Simulation summary

r2SCAN+rVV10 run on hydroxylated monoclinic HfO2(-111), with 2.3 terminal OH, 2.3 bridging OH and 2.3 H2O per nm², surface O atom (bonded to 2 H and Hf; donating an H bond to Cl; 0.2 Å above the adsorbate-free surface's top heavy atom) beside reacted HCl (split into Cl (on Hf) and H (on O)), coverage 0.76 per nm² (remark: other products may be lower) finished: shortest bond length O-H = 0.97 Å, longest bond length O-H = 0.98 Å, bond length O-Hf = 2.28 Å, hydrogen-bond length from H to its acceptor (donated to Cl) = 2.15 Å